{"compound": "ordered Hf₀.₅Ti₁.₅NbN₃", "space_group": "P4/mmm", "method": "PET-OMat-S (machine-learned potential)", "remark": "without LO-TO splitting", "highest phonon wavenumber at q = 0 (without LO–TO splitting) [cm⁻¹]": 618}
{"compound": "SnSiO4", "space_group": "P2", "method": "rigid-ion Morse (force field)", "remark": "without LO-TO splitting", "highest phonon wavenumber at q = 0 (without LO–TO splitting) [cm⁻¹]": 994}